Compound, Space group, System, Theory, Result
Tm4NiAl, F-43m, "wavelength: 365, thickness: 10", r²SCAN, "b* color value (+ yellow, − blue) -2; C*ab 3; solar absorptivity of a planar surface 42 %; luminous transmittance in daylight (10 nm film) 22 %; spectral width of the hyperbolic region 0.00 eV; reflectance difference between polarizations at 365 nm 0 points"
hexagonal Pd2Ge, P-62m, "wavelength: 555, thickness: 200", GGA-PBEsol, "b* color value (+ yellow, − blue) 6; C*ab 7; solar absorptivity of a planar surface 44 %; luminous transmittance in daylight (200 nm film) 0.00 %; spectral width of the hyperbolic region 0.00 eV; reflectance difference between polarizations at 555 nm 7 points"
La8Ge5Te, I-4, "wavelength: 633, thickness: 10", GGA-PBEsol, "b* color value (+ yellow, − blue) 1; C*ab 1; solar absorptivity of a planar surface 49 %; luminous transmittance in daylight (10 nm film) 27 %; spectral width of the hyperbolic region 0.00 eV; reflectance difference between polarizations at 633 nm 3 points"
Tm3Sb, P4_2/n, "wavelength: 633, thickness: 10", GGA-PBEsol, "b* color value (+ yellow, − blue) 5; C*ab 5; solar absorptivity of a planar surface 48 %; luminous transmittance in daylight (10 nm film) 36 %; spectral width of the hyperbolic region 0.00 eV; reflectance difference between polarizations at 633 nm 3 points"
Ta2Cr2C3, R-3m, "wavelength: 555, thickness: 200", GGA-PBEsol, "b* color value (+ yellow, − blue) 4; C*ab 4; solar absorptivity of a planar surface 42 %; luminous transmittance in daylight (200 nm film) 0.00 %; spectral width of the hyperbolic region 0.37 eV; reflectance difference between polarizations at 555 nm 2 points"
InNb2S4, Imm2, "wavelength: 1240, thickness: 10", r²SCAN, "b* color value (+ yellow, − blue) -6; C*ab 6; solar absorptivity of a planar surface 67 %; luminous transmittance in daylight (10 nm film) 44 %; spectral width of the hyperbolic region 0.26 eV; reflectance difference between polarizations at 1240 nm 9 points"
ZrFe3Si2, Pmmn, "wavelength: 633, thickness: 10", r²SCAN, "b* color value (+ yellow, − blue) 2; C*ab 2; solar absorptivity of a planar surface 45 %; luminous transmittance in daylight (10 nm film) 24 %; spectral width of the hyperbolic region 0.00 eV; reflectance difference between polarizations at 633 nm 4 points"
Sc6Ni2Cd, Immm, "wavelength: 267, thickness: 10", r²SCAN, "b* color value (+ yellow, − blue) 2; C*ab 3; solar absorptivity of a planar surface 43 %; luminous transmittance in daylight (10 nm film) 31 %; spectral width of the hyperbolic region 0.00 eV; reflectance difference between polarizations at 267 nm 3 points"
CaNi2Ge2, I4/mmm, "wavelength: 633, thickness: 10", GGA-PBEsol, "b* color value (+ yellow, − blue) -2; C*ab 3; solar absorptivity of a planar surface 41 %; luminous transmittance in daylight (10 nm film) 41 %; spectral width of the hyperbolic region 0.00 eV; reflectance difference between polarizations at 633 nm 15 points"
Rb3Au4, Cmcm, "wavelength: 1770, thickness: 10", GGA-PBEsol, "b* color value (+ yellow, − blue) 8; C*ab 8; solar absorptivity of a planar surface 57 %; luminous transmittance in daylight (10 nm film) 53 %; spectral width of the hyperbolic region 0.00 eV; reflectance difference between polarizations at 1770 nm 41 points"
V3Fe, Pm-3n, "wavelength: 633, thickness: 10", GGA-PBEsol, "b* color value (+ yellow, − blue) 3; C*ab 3; solar absorptivity of a planar surface 31 %; luminous transmittance in daylight (10 nm film) 10 %; spectral width of the hyperbolic region 0.00 eV; reflectance difference between polarizations at 633 nm 0 points"
La2Te, Pnma, "wavelength: 633, thickness: 10", r2SCAN+rVV10, "b* color value (+ yellow, − blue) 29; C*ab 29; solar absorptivity of a planar surface 44 %; luminous transmittance in daylight (10 nm film) 44 %; spectral width of the hyperbolic region 0.00 eV; reflectance difference between polarizations at 633 nm 4 points"
Ti4CO5, C2/m, "wavelength: 633, thickness: 10", GGA-PBEsol, "b* color value (+ yellow, − blue) -8; C*ab 9; solar absorptivity of a planar surface 65 %; luminous transmittance in daylight (10 nm film) 67 %; spectral width of the hyperbolic region 0.00 eV; reflectance difference between polarizations at 633 nm 9 points"
Y2Mn5Co12, R3m, "wavelength: 633, thickness: 10", r²SCAN, "b* color value (+ yellow, − blue) 0.0; C*ab 1; solar absorptivity of a planar surface 39 %; luminous transmittance in daylight (10 nm film) 20 %; spectral width of the hyperbolic region 0.00 eV; reflectance difference between polarizations at 633 nm 1 points"
La6FeSn2, P-62m, "wavelength: 633, thickness: 10", r²SCAN, "b* color value (+ yellow, − blue) 0.0; C*ab 2; solar absorptivity of a planar surface 43 %; luminous transmittance in daylight (10 nm film) 24 %; mean absorption cross section per unit volume of a small sphere in water at wavelengths from 400 to 700 nm 16.2 μm² per μm³; mean absorption cross section per unit volume of a small sphere in water at wavelengths from 700 to 1350 nm 4.2 μm² per μm³"
PrNdSb4, C2/m, "wavelength: 633, thickness: 10", r²SCAN, "b* color value (+ yellow, − blue) 1; C*ab 4; solar absorptivity of a planar surface 45 %; luminous transmittance in daylight (10 nm film) 36 %; spectral width of the hyperbolic region 0.51 eV; reflectance difference between polarizations at 633 nm 12 points"